First-principles data

RPBE on r²SCAN+rVV10 geometries gives a thin-film AlN(0001) capacitor (wurtzite phase, NbO2-terminated SrNbO3(001) electrodes, short-circuited) (film thickness 8 cation planes, cubic perovskite SrNbO3 electrodes strained to the film, sharp interfaces, single domain) (remark: not checked against measurements; the electrode is strained by up to 5.7%; an electrode reconstructed) an out-of-plane electric field Ez inside the film (negative if antiparallel to P) of -2.1 MV/cm.
r²SCAN-D4//ωB97X-D3(BJ) predicts that OsO3⁺ formation from gas-phase OsO4 (e⁻ + OsO4 → OsO3⁺ + O + 2e⁻) (remark: not checked against measurements) has a thermochemical onset at 0 K of 15.99 eV.
r²SCAN+rVV10 gives free-standing single layer of 1T-HfS2 with one adsorbed palladium atom (remark: such values missed their lab check) a trap level Et − Ev (0/+1) of 0.00 eV, a trap depth Ec − Et (0/+1) of 1.62 eV and a CTL (+1/0) w.r.t. vacuum of -6.71 eV.
RPBE//rev-vdW-DF2 predicts that H2 adsorption on Ni-terminated δ-Ni2Si(100), axes ordered b < a < c (remark: the same calculation in rev-vdW-DF2 missed its lab check) has an adsorption energy E_ads (negative = bound) of -0.37 eV.
rev-vdW-DF2 gives c-C(CH2CH3)CH2CH2CH2CH/Rh(211) a change in zero-point vibrational energy (ZPVE) upon adsorption of -0.05 eV, a q_ads (Bader) of -0.09 e, a work function change upon adsorption at one adsorbate per 1.07 nm² of -0.76 eV and a highest unscaled harmonic adsorbate frequency ω_max of 3013 cm^-1.
dielectric-dependent range-separated hybrid r²SCAN predicts that Se on N's site in free-standing monolayer h-BN has a most stable charge state for EF at midgap of 1 e, a most positive stable charge state of 1 e and a most negative stable charge state of -1 e.
HSE06 on r²SCAN geometries predicts that a Ga atom (bonded to 4 O at 1.79 to 1.88 Å) in amorphous InGaZnO_x (In/Ga/Zn molar ratio 2/2/1) (no defects, quench #1) (remark: such values missed their lab check; a learned potential made the glass) has a gallium-71 quadrupolar coupling C_Q of -25.1 MHz.
DFT-r2SCAN gives a H–vacancy defect pair (H_i–V_Hf) in monoclinic hafnium oxide (charge -1, at a 3-fold site of O, C1 symmetry, local vibrational mode: the highest of 3, mainly a stretch of O-H) (remark: the structure may be metastable in r2SCAN; the structure changed as it relaxed) a fraction of the mode's kinetic energy localized on the defect's H atom of 0.94 and a fraction of the mode's kinetic energy on one O atom 0.97 Å from the defect H atom of 0.06.